Calculated properties

Compound	Space group	System	Theory	Remark	Isotropic ²⁹Si hyperfine coupling a [MHz]	Axial ²⁹Si hyperfine coupling b (A∥ = a + 2b) [MHz]
4H-SiC	P63mc	Si on C's site next to Ti on Si's site, 4H polytype, charge -1, spin 1/2, on the quasi-cubic site of C and the quasi-cubic site of Si, about Cs symmetry, nucleus: Si with 4 C at 1.83 to 1.95 Å and 1 Ti at 2.64 Å, 2.64 Å from the atom with the most spin, mean of 2 alike	r2SCAN on HSE06 geometries	a mean over unlike nuclei or directions; rough, as it's sensitive to the k-mesh; the isotropic part lacks core polarization	-11.3	-0.82